DFT results

Formula & Space group & Functional & Remark & Result \\
\hline
Al2CrS4 & Fd-3m & r2SCAN & - & EFG asymmetry parameter η at the S site 0.00; absolute value of the nuclear quadrupole coupling constant of sulfur 0.385 MHz; maximum sulfur nuclear quadrupole resonance (NQR) frequency 0.192 MHz \\
AsGaGeSr$_{2}$ & P2$_{1}$/m & r2SCAN+rVV10 & - & number of 4s electrons per gallium atom in filled states 1.2; occupied Ga 4s band center relative to the Fermi level -7.06 eV; number of 4p electrons per gallium atom in filled states 2.2; number of 4s electrons per germanium atom in filled states 1.5; occupied Ge 4s band center relative to the Fermi level -8.08 eV; number of 4p electrons per germanium atom in filled states 3.5 \\
Cl$_{4}$O$_{3}$Tc$_{2}$ & C2/m & r2SCAN+rVV10 & - & Tc-4d N(E$_{F}$) per eV per Tc atom 0.28; O-2p N(E$_{F}$) per eV per O atom 0.11; Cl-3p N(E$_{F}$) per eV per Cl atom 0.020 \\
LaSb$_{2}$Zn$_{2}$ & P-3m1 & r2SCAN+rVV10 & - & Re ε$_{r}$ at 633 nm wavelength 6.8; imaginary part of the dielectric function at 633 nm 16 \\
Cs2NpO2F4 & C2/m & HSE06 & - & computed bandgap energy 4.2 eV \\
CsGdH$_{8}$N$_{4}$ & Cc & r2SCAN shifted to the HSE06 gap & - & photon energy at which the direct absorption coefficient reaches 1 μm⁻¹ 4.09 eV; computed absorption onset energy minus bandgap 0.12 eV; photon energy at which the direct absorption coefficient reaches 10 μm⁻¹ 5.33 eV; absorption coefficient at 589 nm from direct transitions 0.00 per μm; photovoltaic efficiency limit of a 0.5 μm film from direct optical transitions 0.0 % \\
O$_{2}$Ta & I4$_{1}$/a & r2SCAN + spin-orbit coupling & - & spin splitting of the valence band 0.00 meV; α (VB spin splitting) 0.00 eV Å; magnitude of the conduction-band spin splitting 0.00 meV; linear spin-splitting coefficient of the conduction band 0.00 eV Å \\
K$_{2}$Li$_{2}$PaSe$_{4}$ & C2/m & r2SCAN+rVV10 & - & energy above the hull (EAH) 3 meV per atom; atomisation energy per atom 4.11 eV/atom; ρ 4.50 g/cm^3; formation energy with SOC -1.576 eV/atom \\
AsCa$_{2}$Cl & C2/c & r2SCAN + spin-orbit coupling & - & r2SCAN gap with SOC 1.60 eV \\
IrPtSe$_{4}$ & P2/m & r2SCAN+rVV10 & - & single-crystal elastic constant C46 -9.7 GPa \\
BaF$_{8}$FeSn$_{2}$ & P-1 & r2SCAN+U & - & single-crystal elastic constant C45 1.1 GPa; single-crystal elastic constant C46 0.3 GPa; single-crystal elastic constant C56 -0.4 GPa \\
FeO$_{8}$P$_{2}$Ti & P2$_{1}$/m & r2SCAN+U & - & heat of formation -2.6 eV/atom \\
GaO$_{6}$RhSr$_{3}$ & R-3c & r2SCAN & - & shortest Rh–O bond length 2.04 angstrom; shortest Ga–O bond length 2.07 angstrom; shortest Sr–O bond length 2.47 angstrom \\
Cu3Ga2Cr12Se24 & I-4m2 & r2SCAN & - & volume 21 A^3/atom \\
Ge$_{7}$Ni$_{16}$Sc$_{6}$ & Fm-3m & r2SCAN & - & average net Bader charge per Sc atom 1.54 e; average net Bader charge per Ni atom -0.46 e; average net Bader charge per Ge atom -0.27 e \\
Ta5W4Au & P4/mmm & r2SCAN & - & heat of formation -0.1 eV/atom \\
LiO$_{4}$RbRu & P6$_{3}$ & HSE06 & - & maximum magnitude of the atomic-sphere moment μ(Ru) 0.83 μ_B; maximum magnitude of the atomic-sphere moment μ(O) 0.19 μ_B \\
AsHO$_{5}$Te & P2$_{1}$/c & r2SCAN & - & E$_{g}$ (r2SCAN, no SOC) 3.99 eV \\
Sc5PtAu4 & P4/mmm & r2SCAN & - & heat of formation -0.9 eV/atom \\
CaCu$_{2}$O$_{4}$ & Pbcm & r2SCAN & - & single-crystal elastic constant C44 78.2 GPa; single-crystal elastic constant C55 34.9 GPa; single-crystal elastic constant C66 29.6 GPa \\
Ba$_{2}$Br$_{6}$NaTl & R3 & r2SCAN+rVV10 & - & V$_{zz}$(Na) 0.092 ×10²¹ V/m²; EFG asymmetry parameter η at the Na site 0.00; absolute value of the nuclear quadrupole coupling constant of sodium 0.231 MHz; maximum sodium nuclear quadrupole resonance (NQR) frequency 0.116 MHz; V$_{zz}$(Tl) 3.90 ×10²¹ V/m²; EFG asymmetry parameter η at the Tl site 0.00 \\
La4IrSn3 & Pmm2 & r2SCAN & - & ρλ along the worst axis 34.7 ×10⁻¹⁶ Ω m² \\
RbNaCeS3 & P21/m & r2SCAN+rVV10 & - & electron density-of-states effective mass 34 m0; effective density of states for electrons at room temperature 5e+21 cm⁻³; energy of the next conduction band above the lowest one 0.00 eV; m$_{h}$* 4.7 m0; hole DOS mass m$_{dh}$ 7.3 m0; VB effective density of states at room temperature 5e+20 cm⁻³ \\
HoI$_{6}$Na$_{2}$Tl & R3 & r2SCAN+rVV10 & 4f levels left out & energy above the hull (EAH) 32 meV per atom; ρ 4.90 g/cm^3; formation energy with SOC -1.317 eV/atom \\
AuPd$_{2}$Zn$_{5}$ & I4/mmm & r2SCAN & - & volume 14 A^3/atom \\
CdIInO$_{6}$ & P-31c & r2SCAN & - & ab-plane hole mass 4.2 m0; c-axis hole mass m$_{h}$,c 2.7 m0 \\
Ca$_{3}$Ge$_{4}$Rh$_{2}$ & C2/m & r2SCAN & - & ⟨V$_{Bader}$⟩(Ca) 14.0 Å^3; ⟨V$_{Bader}$⟩(Rh) 22.4 Å^3; ⟨V$_{Bader}$⟩(Ge) 24.7 Å^3 \\
Cu$_{4}$HfTi & Cmmm & r2SCAN & - & density of states at the Fermi level 0.27 per eV per atom \\
Ge$_{6}$La$_{4}$Mg$_{7}$ & C2/m & r2SCAN & - & ⟨ε$_{2}$^inter⟩ (800–2500 nm) 18 \\
C$_{24}$H$_{36}$F$_{3}$NO$_{2}$ & P1 & r2SCAN+rVV10 & - & effective mass of holes at 4° to the a-axis 25 m0 \\
Ba$_{2}$Bi$_{2}$Sn & Immm & r2SCAN+rVV10 & metallic, and in good metals electrons carry most of the heat & bulk/shear modulus ratio 1.92; longitudinal wave velocity 2.93 km s⁻¹; shear sound velocity 1.63 km s⁻¹; v$_{m}$ 1.81 km s⁻¹; Debye temperature T$_{D}$ 161 K; lower limit of lattice thermal conductivity 0.31 W m⁻¹ K⁻¹ \\
Pb$_{3}$Yb & Pm-3m & r2SCAN & - & number of 6p electrons per lead atom in filled states 2.3; occupied Pb 6p band center relative to the Fermi level -2.68 eV \\